- otherwise H-covered Si(110), band of the symmetric Si-H stretch of SiH3 bonded to Si (one mode per cell) at the reacting site after the step SiH3Cl(g) → SiH3* + Cl* (at two bonded surface atoms (bare Si and bare Si)), 1.3 nm² cell: r2SCAN+rVV10 (remark: not checked against measurements; this method's intensities are noisy on Si and Ge, and weak ones by twofold or more; the product may have lower forms) IR intensity per cell with the field normal to the surface 17 km/mol